tetragonal YNbO$_4$ (space group I4$_1$/a), Nb self-interstitial (Nb$_{i}$) | DD-RSH-CAM | transition level (5+/3+) above E$_v$: 3.49 eV | transition level (5+/3+) below E$_c$: 3.14 eV | triple donor level (3+/2+) above E$_v$: 3.91 eV | triple donor level (3+/2+) below E$_c$: 2.73 eV | double donor level (2+/+) above E$_v$: 4.11 eV | double donor level (2+/+) below E$_c$: 2.52 eV
chromium cobalt silicide CrCoSi (space group Pnma), (100) slab, top layer Cr, then Co | r2SCAN | isotropic surface stress f (tensile positive): -0.8 N/m
(Bi$_x$Sb$_{1-x}$)$_2$MgO$_6$ (x = 0.75) (space group P4$_2$/mnm), random solid solution | HSE06 | calculated energy band gap: 1.34 eV
Sr2ZrTiO6 (space group I4/m), (100) surface, ending in O over O and Sr2ZrTiO2 | r2SCAN | outward shift δz of outer O atoms with respect to mid-slab: -0.20 angstrom
neodymium cobalt silicide NdCoSi$_3$ (space group I4mm), (100) slab, top layer NdCoSi$_3$, then NdCoSi$_3$ | r2SCAN | isotropic surface stress f (tensile positive): 2.1 N/m
Mn2YSi2 (space group No. 139), (103) facet, outermost layer Mn, subsurface Si | r2SCAN | outward shift δz of outer Mn atoms with respect to mid-slab: -0.09 angstrom
tusionite (MnSn(BO$_3$)$_2$), (01-12) slab, top layer a half-occupied layer of B$_2$O$_2$, then 2 O, from the bulk band edges | HSE06 | conduction band minimum below the vacuum level: 3.67 eV
CuIn2PSe2 (space group I-4m2), (100) surface, ending in CuIn2PSe2 over CuIn2PSe2, from the bulk band edges | HSE06 | IP: 5.33 eV
orthorhombic perovskite LaGaO$_3$, O-site N (NO), 8d (0.23, 0.54, 0.73), at the defect's most favourable chemical potentials | r2SCAN with HSE06 band edges | formation energy in the +3 charge state with the Fermi level at the valence band maximum: -1.58 eV | formation energy in the +2 charge state with the Fermi level at the valence band maximum: -0.07 eV | formation energy in the 0 charge state with the Fermi level at the valence band maximum: 2.73 eV | formation energy in the -1 charge state with the Fermi level at the valence band maximum: 4.79 eV
L21 Co$_2$ZrSn(111) surface, top layer a half-occupied layer of Co, then Sn | r2SCAN | WF: 4.09 eV
V6Si5 (space group Ibam), (010) surface, ending in half a plane of Si over VSi | r2SCAN | outward shift δz of outer Si atoms with respect to mid-slab: -0.34 angstrom
strontium scandium oxide SrSc$_4$O$_6$ (space group Cmcm), (130) slab, top layer Sr, then a half-occupied layer of O and 2 O | r2SCAN | WF: 2.57 eV
Ga3AlN4 (space group Pm), interstitial H | DD-RSH-CAM | transition level (+/−) above E$_v$: 3.40 eV | transition level (+/−) below E$_c$: 0.86 eV
LuFe2Si2 (space group I4/mmm), (101) surface, ending in Lu over Fe | r2SCAN | WF: 2.76 eV
yttrium cobalt nickel silicide YCoNiSi$_2$ (space group I-4m2), (101) slab, top layer Y, then Co | r2SCAN | WF: 2.47 eV
chalcopyrite AgAlS2 (space group I-42d), Cr on Al's site | r2SCAN with HSE06 band edges | emission bandwidth at room temperature for hole capture by a center of charge -1: 0.33 eV
Li$_2$Mg$_2$(SO$_4$)$_3$ (space group Pbcn), missing Mg atom (VMg) | r2SCAN with HSE06 band edges | double acceptor level (−/2−) above E$_v$: 3.17 eV | double acceptor level (−/2−) below E$_c$: 4.59 eV
titanium oxide Ti$_3$O (space group P-31c), Si in dilute solid solution | r2SCAN (remark: it replaces Ti; with a chemical potential of -0.14 eV for the replaced atom) | ΔH$_{sol}$ (elemental solute reference): 0.46 eV
platinum phosphide Pt$_5$P$_2$ (space group C2/c), (100) slab, top layer P, then Pt | r2SCAN | surface formation energy: 1.08 J/m2
calcium cobalt nitride CaCoN$_3$ (space group C2/m), (11-1) slab, top layer N, then N and CaCoN, from the bulk band edges | HSE06 | IP: 3.87 eV
TlFe2S3 (space group P21/m), (10-1) surface, ending in Tl over S | r2SCAN | isotropic surface stress f (tensile positive): -0.1 N/m
scandium palladium germanide Sc$_6$Pd$_5$Ge (space group Immm), (001) slab, top layer Sc$_2$Pd$_2$, then Sc$_2$PdGe | r2SCAN | WF: 3.63 eV
indium vanadium oxide InVO$_4$ (space group Cmcm), (110) slab, top layer a half-occupied layer of In, then O, from the bulk band edges | r2SCAN | IP: 7.82 eV
Cu$_2$MgSiSe$_2$S$_2$ (space group Fmm2), S-site N (NS) | r2SCAN with HSE06 band edges | acceptor level (0/−) above E$_v$: 0.14 eV | acceptor level (0/−) below E$_c$: 2.27 eV